crystal  symmetry  case  functional  remark  result
PbSnGeSe4  -  sheet  DFT-PBE  doubtful  work function 5.63 eV
Sn₅O₆  P2₁/c  -  DFT-PBEsol  -  hole mass (harmonic mean over directions) 0.760 m_e
NiGaAs  F4̄3m  on the lattice of NiSiAs  DFT (LDA)  -  mean distance to the nearest neighbour 2.422 Å; mean distance from the Ga site to its 4 nearest neighbours 2.422 Å
Sc2InN3  P-3m1  -  MACE-MPA-0 (machine-learned potential)  -  bulk modulus 175 GPa
Ga3Se2S  -  sheet  DFT-PBE  -  computed band gap 1.96 eV
NaTaOH₃  P1̄  -  DFT-PBE  -  density 5.240 g/cm³; mean distance to the nearest neighbour 1.953 Å; lattice constant a 4.865 Å; lattice constant b 5.117 Å; lattice constant c 5.854 Å; mean distance from the Ta site to its 6 nearest neighbours 1.918 Å
Heusler CrFe₂Al  -  -  PET-OMat-S (machine-learned potential)  -  bulk modulus 193 GPa
HfZrSe₄  P4̄m2  -  DFT-PBE  -  energy of formation -1.08 eV/atom
Mo  Fm-3m  -  PET-MAD-S 1.6 (machine-learned potential)  doubtful: the cell is unstable against strain in DFT  elastic constant C11 76.73 GPa; elastic constant C12 206.1 GPa; elastic constant C44 -39.91 GPa
IrNi7Si8  Cm  +1% biaxial strain in the (001) plane  DFT-PBEsol  -  density of states within about 0.4 eV of the Fermi level 0.264 states/eV per atom; energy relative to the unstrained cell 2.327 meV/atom; mean in-plane stress, positive in tension 3.051 GPa
GeSe (germanium monoselenide)  -  two-dimensional structure, +0.8% uniaxial strain in its plane, at right angles to a shortest lattice vector  PET-OMAD-S (machine-learned potential)  -  energy relative to the unstrained cell 0.380 meV/atom; uniaxial stress, positive in tension 0.264 N/m
Ag₂BiGaO₄  P3̄m1  -  DFT (r2SCAN)  -  computed band gap 0.88 eV